Computed values

1. GaIrRuCr (#160), under uniaxial strain of -2% in the [1-100] direction: r2SCAN meta-GGA (remark: doubtful: the result may have an error that comes from the set-up or the analysis) largest spin moment on one atom 2.384 μB
2. neptunium(III) iodide (#176): AM05+U largest spin moment on one atom 4.066 μB